DFT results

Calculations on a H–O defect pair (Hᵢ–O_As) in zinc-blende GaAs (Cs geometry, charge q = +2) with r2SCAN yield an O–H bond length at the defect (64-site supercell, single k-point) of 0.972 Å and a total spin magnetic moment of 0 μ_B.